DFT results

bare Mo(110), F atom (bonded to C, and to Mo of the surface; one of 2 alike) of intact adsorbed CF2, coverage 0.89 per nm²
functional: RPBE ΔSCF on r2SCAN+rVV10 geometries
remark: not checked against measurements; at best metastable, as a reacted form is lower
ΔBE(F 1s) vs. F bonded to C in CF2(g) (adsorbate-free surface work function Φ added): -4.89 eV

reaction N2H4* → 2 NH2* on Ir(111) precovered with 1.9 hfac per nm², 1.61 nm² cell, hfac: hexafluoroacetylacetonate
functional: harmonic transition-state theory on RPBE//rev-vdW-DF2
remark: the barrier may be too low, as DFT didn't follow the whole path
log10 k_f(200 °C) in s⁻¹: 10.2
log10 k_f(300 °C) in s⁻¹: 10.8
log10 k_f(400 °C) in s⁻¹: 11.2

tantalum metal in Im-3m, random distribution of Pd on the Ta sublattice, 12.0 defects per 100 lattice sites, static lattice, directionally averaged
functional: PBEsol + Kubo-Greenwood
residual (zero-temperature) resistivity: 48.7 μΩ-cm
residual resistivity per unit defect concentration: 4.1 μΩ cm per % of sites

gaseous Fe(CO)4(NMe3), name: tetracarbonyl(trimethylamine)iron
functional: ωB97M-V without VV10//ωB97X-D3(BJ)
remark: not checked against measurements
static isotropic electronic polarizability α_iso: 20.1 Å^3